Simulation summary

- HgCd3Te4 (space group P-4m2): r²SCAN+rVV10 bulk modulus 43 GPa